| formula | symmetry | system | theory | remark | electron effective mass m* [m₀] |
|---|---|---|---|---|---|
| ordered Hg0.2Cd0.4Zn0.4S | R3m | +3% biaxial strain in the (0001) plane | DFT (PBE) | - | 0.09 |
| rhombohedral KNbO3 | R3m | - | WC | - | 0.90 |
| ZrSnSr2O6 | Pmm2 | at 12 GPa | DFT (PBEsol) | - | 0.34 |
| pyrite-type PtP2 | Pa-3 | - | DFT (PBE) | - | 0.21 |
| Cr2MnO4 | F-43m | - | DFT (PBEsol) | - | 1.19 |
| TiZrPbSnO6 | Imm2 | +2.4% biaxial strain in the (001) plane, other dimensions held | DFT (r2SCAN) | doubtful | 1.12 |
| MnGeO3 ilmenite | - | - | DFT (r2SCAN) | - | 0.33 |
| Be4I5Br3 | P1 | -1.5% biaxial strain in the (001) plane | r²SCAN+D3(BJ) | - | 0.87 |
| Zr2HfSiO8 | Cm | - | WC | - | 0.94 |
| Mg2Zn2S2SeTe | P1 | -2% biaxial strain in the (001) plane | DFT (PBE) | - | 0.19 |
| Ge3C5 | P-43m | - | DFT (r2SCAN) | - | 0.32 |
| Ti2BiNaO6 | P4mm | - | DFT (r2SCAN) | doubtful | 0.98 |